{"formula": "MnO", "sg": "Cm", "xc": "N12", "net magnetization [μ_B/atom]": 0.00}
{"formula": "Ba2TiRuO6", "sg": "I4/mmm", "xc": "DFT-r2SCAN", "net magnetization [μ_B/atom]": 0.20}
{"formula": "Cr₂Ni₂AgAu₃", "sg": "Fmmm", "xc": "BEEF-vdW", "net magnetization [μ_B/atom]": 1.05}
{"formula": "CrIn₁₂", "sg": "Im3̄", "xc": "PBEsol+SOC", "remark": "not the ground state", "net magnetization [μ_B/atom]": 0.27}
{"formula": "Cr₃FeS₄", "sg": "I4̄2m", "case": "using the Cu₃FeS₄ cell parameters", "xc": "DFT-HSE06", "net magnetization [μ_B/atom]": 1.75}
{"formula": "RbErS₂", "sg": "R3̄m", "case": "at 6 GPa", "xc": "LDA (VWN)", "net magnetization [μ_B/atom]": 0.75}
{"formula": "RuNi3Ag3Al", "sg": "R3m", "xc": "optPBE-vdW", "net magnetization [μ_B/atom]": 0.23}
{"formula": "BaMn₂Ge₂", "sg": "I4/mmm", "case": "biaxially strained by -1% in the (001) plane", "xc": "DFT-r2SCAN", "net magnetization [μ_B/atom]": 1.08}
{"formula": "Pt3Ni4Cu", "sg": "I4/mmm", "xc": "DFT-r2SCAN", "net magnetization [μ_B/atom]": 0.52}
{"formula": "FeTe", "sg": "P6₃/mmc", "xc": "DFT (LDA)", "net magnetization [μ_B/atom]": 0.55}
{"formula": "FeRuGa", "sg": "Amm2", "xc": "DFT-PBEsol", "net magnetization [μ_B/atom]": 0.43}
{"formula": "Pb₃ZrTiRuO₉", "sg": "Amm2", "xc": "TASK", "net magnetization [μ_B/atom]": 0.13}
{"formula": "MnGaAl₂", "sg": "I4/mmm", "xc": "PBEsol+SOC", "net magnetization [μ_B/atom]": 0.46}
{"formula": "HfVZr3S10", "sg": "P3m1", "xc": "PBE0-1/3", "net magnetization [μ_B/atom]": 0.07}
{"formula": "FeNi₉Pd₂", "sg": "P4/mmm", "xc": "DFT-PBEsol", "net magnetization [μ_B/atom]": 0.76}
{"formula": "MnGeTe₃", "sg": "R3̄", "case": "FM spin arrangement", "xc": "DFT-HSE06", "net magnetization [μ_B/atom]": 0.80}